formula; space group; case; theory; remark; result; expt.
wurtzite SiGe; P63mc; -2.4% biaxial strain in the (0001) plane; M08-HX; -; computed VBM–CBM gap 2.74 eV; Si0.5Ge0.5 (alloy, amorphous): optical gap = 1.45 eV (film, hydrogenated a-Si,Ge:H, about 50 at.% Ge, glow discharge, Tauc plot)
τ-MnAl; P4/mmm; -; DFT (PBEsol); without LO-TO splitting; ω_max(Γ) 345 cm⁻¹; -
NaLiCuPS4; I-4; +1.6% biaxial strain in the (001) plane; HSE06 hybrid DFT; -; computed VBM–CBM gap 3.13 eV; -
B4As3P; P-43m, cubic; -; r2SCAN meta-GGA; -; "ρ_calc 4.716 g/cm3; average nearest-neighbor distance ⟨d_NN⟩ 2.018 Å; lattice parameter a 4.722 Å; average distance between P and its 4 nearest neighbours 1.991 Å; average distance between As and its 4 nearest neighbours 2.063 Å"; -
MgHg3Te4; Amm2; -; r2SCAN meta-GGA; without LO-TO splitting; ω_max(Γ) 245 cm⁻¹; -
Gd3GaO; Pm-3m, cubic; -3.6% uniaxial strain parallel to [001]; MACE-MPA-0 (machine-learned potential); not the ground state; volume per atom 21.7 A^3/atom; -
Ir3In2Al; P4/mmm, tetragonal; (001) in-plane biaxial strain of +3.6%, no out-of-plane cell relaxation; DFT-LDA; -; density of electronic states g(E) within roughly 0.2 eV on either side of the Fermi level 0.355 states/eV per atom; -
NbWGe2Si2; Cmmm, orthorhombic; -; DFT (PBEsol); -; "density of electronic states g(E) within roughly 0.2 eV on either side of the Fermi level 0.270 states/eV per atom; Voigt–Reuss–Hill shear modulus 154.6 GPa; E_VRH 365.0 GPa; directionally averaged bare plasma frequency 4.186 eV; orientationally averaged ρλ figure of merit 17.61 10⁻¹⁶ Ω m²; Poisson's ratio ν_H in the Hill approximation 0.180"; -
KCdP; P4/nmm, tetragonal; -; PBEsol+D3(BJ); -; E_form -0.38 eV atom⁻¹; -
Mg5ZnO6; R32, rhombohedral; (0001) in-plane biaxial strain of -1%; M06-SX; -; computed E_g (direct) 4.970 eV; -
Mg4ZnSe5; I-4m2, tetragonal; -; HSE06 hybrid DFT; -; CBM effective mass 0.19 m₀; -
CaPd3ZnAl; P2/m, monoclinic; -; r2SCAN+rVV10; -; density of electronic states g(E) within roughly 0.2 eV on either side of the Fermi level 0.340 states/eV per atom; -
silver gallium diselenide; P4_2/m, tetragonal; -; r2SCAN meta-GGA; -; "mean clamped-ion dielectric constant 4.579; directionally averaged long-wavelength refractive index 2.140; double refraction (n_e − n_o) 0.242"; "AgGaSe2 (I-42d): electronic permittivity = 6.8 (298 K), size of the birefringence = 0.033 (single crystal, negative (ne < no)); AgGaSe2 (chalcopyrite, I-42d): refractive index = 2.8"
Co2HfSi2; I4/mmm; at 2 GPa; DFT (PBEsol); -; "elastic tensor component C33 369.9 GPa; elastic tensor component C44 124.5 GPa; Poisson's ratio ν_H in the Hill approximation 0.269; speed of sound (longitudinal, polycrystalline) 6.394 km/s; transverse wave speed c_T in a polycrystalline solid 3.595 km/s; elastic Debye temperature θ_D 508.6 K"; -
Ag3Cd2BiO6; C2/m; -; r2SCAN meta-GGA; -; density of electronic states g(E) within roughly 0.4 eV on either side of the Fermi level 0.191 states/eV per atom; -
Cu2ZnGeS3Te; Cm, monoclinic; -; HSE06 hybrid DFT; -; "lattice parameter a 7.837 Å; b-axis length 7.678 Å; c-axis length 6.742 Å; ρ_calc 4.875 g/cm3; average nearest-neighbor distance ⟨d_NN⟩ 2.326 Å; conventional unit cell angle β 124.8 °"; -
Sc3As2S; Immm, orthorhombic; under an applied pressure of 15 GPa; MS-B86bl; -; density of electronic states g(E) within roughly 0.2 eV on either side of the Fermi level 0.246 states/eV per atom; -
Sr4PbSe5; I4/m, tetragonal; -; MACE-MPA-0 (machine-learned potential); -; "Voigt–Reuss–Hill shear modulus 27.52 GPa; E_VRH 68.34 GPa; elastic tensor component C11 90.27 GPa; elastic tensor component C12 23.62 GPa; elastic tensor component C13 17.76 GPa; elastic tensor component C33 98.43 GPa"; -
Sr2YS3; P-3m1, trigonal; -; AM05; -; computed VBM–CBM gap 0.00 eV; -
HfThCl8; I-4m2, tetragonal; (110) in-plane biaxial strain of +1%; DFT (PBEsol); -; "wavenumber of the lowest-lying optical phonon at the Brillouin zone centre (negative if imaginary) 33.48 cm⁻¹; mean clamped-ion dielectric constant 4.198; directionally averaged long-wavelength refractive index 2.049"; -
Mg2ZrIn; P4/mmm, tetragonal; -; HSE06 hybrid DFT; -; "density of electronic states g(E) within roughly 0.2 eV on either side of the Fermi level 0.381 states/eV per atom; average electron speed at the Fermi level 5.554 10⁵ m/s; Voigt–Reuss–Hill shear modulus 48.56 GPa; E_VRH 118.5 GPa; elastic tensor component C11 117.1 GPa; elastic tensor component C12 65.87 GPa"; -
InGaPoSe2; Cc, monoclinic; -; DFT (PBEsol); -; E_form -0.39 eV atom⁻¹; -
GaSnSb; P-3m1, trigonal; +1.5% uniaxial strain parallel to [1-100]; DFT (PBEsol); -; wavenumber of the lowest-lying optical phonon at the Brillouin zone centre (negative if imaginary) 28.92 cm⁻¹; -
Cd2MgS2Te; P3m1, trigonal; -; DFT (PBEsol); without LO-TO splitting; ω_max(Γ) 297 cm⁻¹; -
PtTeO4; I-4, tetragonal; -; DFT (PBEsol); doubtful: two programs disagree under PBEsol; E_form -0.46 eV atom⁻¹; -
LaMnGa; P4/nmm; -; r2SCAN meta-GGA; "not the ground state; doubtful"; "elastic tensor component C44 24.37 GPa; Poisson's ratio ν_H in the Hill approximation 0.262; speed of sound (longitudinal, polycrystalline) 3.892 km/s; transverse wave speed c_T in a polycrystalline solid 2.209 km/s; elastic Debye temperature θ_D 254.7 K"; -
LuTiAl6; P4/mmm; -; MACE-MPA-0 (machine-learned potential); -; "Voigt–Reuss–Hill shear modulus 62.31 GPa; E_VRH 153.7 GPa; elastic tensor component C11 156.8 GPa; elastic tensor component C12 62.92 GPa; elastic tensor component C13 66.08 GPa; elastic tensor component C33 159.8 GPa"; -
Ag2ZnSiTe4; I-4, tetragonal; -; DFT (PBEsol); -; CBM effective mass 0.07 m₀; -
RbNaZn2Sb2; P-3m1, trigonal; -; DFT (PBEsol); -; bulk modulus 28 GPa; -
Mg3PbSe4; I-42m, tetragonal; -; PET-OMAD-S (machine-learned potential); -; E_form -0.95 eV atom⁻¹; -
ZrSn2; Fddd; -; DFT-LDA; -; E_form -0.49 eV atom⁻¹; -
K4Se3S; P3m1, trigonal; -; AM05; -; "hole effective mass (harmonic mean over directions) 0.966 m₀; mixing energy relative to KS and KSe in the P63/mmc structure 5.790 meV atom⁻¹"; -